Calculated properties

| crystal | system | functional | remark | O K-edge absorption cross section at the 1st of 2 peaks [Mb] | cross section at the 2nd of 2 maxima in the O K-edge NEXAFS [Mb] |
|---|---|---|---|---|---|
| amorphous InGaZnO4 of low density (5.53 g/cm³) | O atom (of a hydroxyl; neighbours In at 2.10 Å (which has 5 O), In at 2.10 Å (6 O); H at 0.990 Å; 0.99 Å from the defect) at interstitial H (charge +1; as a hydroxyl; nearest metals Ga at 2.5 Å, In at 2.7 Å, In at 2.7 Å, In at 2.8 Å and Zn at 3.1 Å), 1 eV broadening, energy scale calibrated to ZnO's measured peak | r2SCAN with half a core hole | not checked against measurements; a learned potential made the glass | 0.59 | 1.37 |